{"compound": "reaction Si(OH)3-SiH2OH + F⁻ (Si-Si cleavage, aqueous, Si cluster model)", "system": "3 further explicit waters, etchant at 1 mol/L, associative path", "method": "ωB97M-V/SMD//B3LYP-D4", "remark": "this method missed its lab check", "ΔG of the first intermediate (adduct) vs. separated reactants at 25 °C [kJ/mol]": 18.4, "G(TS3, H transfer) − G(isolated reactants) at 25 °C [kJ/mol]": 28.8}
{"compound": "SiF3-CF3 cluster (modelling a low-k film, as deposited or after a plasma) undergoing Si-C bond cleavage by F⁻ in water", "system": "3 further explicit waters, etchant at 1 mol/L, associative path", "method": "LC-ωPBE-D3(BJ)/SMD//B3LYP-D4", "remark": "this method missed its lab check", "ΔG of the first intermediate (adduct) vs. separated reactants at 25 °C [kJ/mol]": -77.6, "free energy of the second transition state (formation of the Si–O bond) relative to the isolated reactants at 25 °C [kJ/mol]": -63.7, "G(INT2, adduct) − G(separated reactants) at 25 °C [kJ/mol]": -91.9, "relative free energy of the third TS with respect to the separated reactants, Si-C scission and H transfer at 25 °C [kJ/mol]": 31.4, "Gibbs free energy of the product complex relative to the separated reactants at 25 °C [kJ/mol]": -172.9}
{"compound": "cleavage of the Si-C bond in SiF3-C6H5 by aqueous OH⁻, a cluster model for as-deposited and plasma-treated low-k dielectrics", "system": "3 further explicit waters, etchant at 1 mol/L, associative path", "method": "LC-ωPBE-D3(BJ)/SMD//B3LYP-D4", "remark": "this method missed its lab check", "ΔG of the first intermediate (adduct) vs. separated reactants at 25 °C [kJ/mol]": -63.3, "free energy of the second transition state (formation of the Si–O bond) relative to the isolated reactants at 25 °C [kJ/mol]": -21.9, "G(INT2, adduct) − G(separated reactants) at 25 °C [kJ/mol]": -22.9, "relative free energy of the third TS with respect to the separated reactants, Si-C scission and H transfer at 25 °C [kJ/mol]": 71.4, "Gibbs free energy of the product complex relative to the separated reactants at 25 °C [kJ/mol]": -159.1}
{"compound": "aqueous cleavage of the Ge-O bond of Ge(GeH3)3-OH (a cluster model of germanium) by HF2⁻", "system": "3 further explicit waters, etchant at 1 mol/L, associative path", "method": "PBE0-D3(BJ)/SMD//B3LYP-D4", "remark": "this method missed its lab check", "ΔG of the first intermediate (adduct) vs. separated reactants at 25 °C [kJ/mol]": 46.8, "G(INT2, adduct) − G(separated reactants) at 25 °C [kJ/mol]": 33.7}
{"compound": "the aqueous cleavage of the Ga-O bond of Ga(OH)2(H2O)-OSn(OH)3 (a cluster model of an oxide of In, Ga, Zn or Sn, such as IGZO or ITO) by HF2⁻", "system": "3 further explicit waters, etchant at 1 mol/L, a path on which the metal first binds the new group", "method": "r2SCAN-D4/SMD//B3LYP-D4", "remark": "this method missed its lab check; includes the metal's uptake of water; the metal may hold too few waters; forms with a further bridge, which can be much lower, were left out", "Gibbs free energy at 25 °C of intermediate Int1 (after the metal binds a new ligand other than water, before bond cleavage) referenced to the infinitely separated reactants [kJ/mol]": -99.5, "Gibbs energy change from the separated reactants to transition state 2 (formation of the Ga–F bond accompanied by hydrogen transfer) at 25 °C [kJ/mol]": -96.8, "G(INT2) − G(separated reactants) at 25 °C (bond intact, new non-aqua ligand on the metal) [kJ/mol]": -124.5, "free energy at 25 °C of the third activated complex (cleavage of the Ga-O bond) with the separated reactants taken as zero [kJ/mol]": -85.8}
{"compound": "reaction SiF3-SiH2F + F⁻ (Si-Si cleavage, aqueous, Si cluster model)", "system": "3 further explicit waters, etchant at 1 mol/L, associative path", "method": "LC-ωPBE-D3(BJ)/SMD//B3LYP-D4", "remark": "this method missed its lab check", "ΔG of the first intermediate (adduct) vs. separated reactants at 25 °C [kJ/mol]": -31.1, "free energy of the second transition state (formation of the Si–O bond) relative to the isolated reactants at 25 °C [kJ/mol]": -15.5, "G(INT2, adduct) − G(separated reactants) at 25 °C [kJ/mol]": -22.2, "Gibbs free energy of intermediate 3 (bond cleaved, new group on the central atom) relative to the separated reactants at 25 °C [kJ/mol]": 31.9, "ΔG(isolated reactants → TS4 with 2 H transfers) at 25 °C [kJ/mol]": 39.8, "Gibbs free energy of the product complex relative to the separated reactants at 25 °C [kJ/mol]": -139.5}